Calculated properties

compound	space group	case	functional	result
MgAg₂	Immm	-	LDA	density of states within about 0.2 eV of the Fermi level 0.294 states/eV per atom; mean Fermi velocity 12.32 10⁵ m/s; shear modulus (Hill average) 27.80 GPa; Young's modulus (Hill average) 76.23 GPa; Poisson's ratio (Hill average) 0.371; longitudinal speed of sound in a polycrystal 4.115 km/s
RhAl₃(112̄0) slab	P6̄m2	8.7 Å thick film	PBEsol	density of states within about 0.2 eV of the Fermi level 0.555 states/eV per atom
PTaC₂	P3m1	-	r2SCAN	density of states within about 0.2 eV of the Fermi level 0.242 states/eV per atom
RhAsI	P3m1	2D slab, N = 3 layers	PBE+D3(BJ)	density of states within about 0.2 eV of the Fermi level 0.555 states/eV per atom
AlCu(110) slab	P4/mmm	11.8 Å thick film	PBE	density of states within about 0.2 eV of the Fermi level 0.343 states/eV per atom
fcc Ti(001) slab	-	12.3 Å thick film	LDA	density of states within about 0.2 eV of the Fermi level 1.939 states/eV per atom
InGaTe2	R-3m	(11-20) surface, 8.3 Å film	PW91	density of states within about 0.2 eV of the Fermi level 0.404 states/eV per atom
IrPt2	Immm	(001) surface, 4.2 Å film	PBE	density of states within about 0.2 eV of the Fermi level 2.718 states/eV per atom
MnP-type PdSn(100) slab	-	9.1 Å thick film	PBEsol	density of states within about 0.2 eV of the Fermi level 0.417 states/eV per atom
AgCuAl(100) slab	Imm2	9.1 Å thick film	r2SCAN	density of states within about 0.2 eV of the Fermi level 0.374 states/eV per atom
ZrSeTe	P3m1	2D slab, N = 3 layers	LDA	density of states within about 0.2 eV of the Fermi level 0.258 states/eV per atom
IrNiSi₂	-	thin film exposing the (010) face, ~12 Å thick, indexed on the ordered crystal's axes	PBE	density of states within about 0.2 eV of the Fermi level 0.363 states/eV per atom